Simulation summary

[r2SCAN+rVV10] Hf₂N₂Po [P6₃/mmc]: enthalpy of formation = -1.5 eV per atom
[PBE with saddles] Cu–0.105% Sn with a grain size of 120 nm and Σ5(310) grain boundaries: GB self-diffusion activation energy (solute-covered boundary) = 0.891 eV, solute retained in the grain interiors = 0.012 at%, segregation energy E_seg = -0.729 eV, log₁₀(tf/h) = 2.24
[DFT (r2SCAN)] Cs₇GdO₅ [P1]: enthalpy of formation = -1.6 eV per atom
[DD-RSH-CAM with spin-orbit coupling] CsSiBr3 [P21/m]: computed lowest direct band-to-band transition energy minus band gap in DD-RSH-CAM = 0.04 eV